Simulation summary

With hybrid DFT (HSE06), we obtain for polar orthorhombic (Pca21) HfO2 with In on 12.5% of the cation sites and Ta on 12.5% of the cation sites (stress-free, one quasi-random Hf24In4Ta4O64 cell, single domain, axis 1 the long one and 3 along the polarization as counted from fluorite) (remark: not checked against measurements) a piezoelectric strain coefficient d$_{33}$ of -2.2 pm/V, a piezoelectric strain coefficient d$_{31}$ of -9.0 pm/V, a piezoelectric strain coefficient d$_{32}$ of -0.7 pm/V, a piezoelectric strain coefficient d$_{15}$ of -6.1 pm/V, a piezoelectric strain coefficient d$_{24}$ of 5.1 pm/V and a d$_{33,f}$ with in-plane substrate clamping, along c of -4.13 pm/V.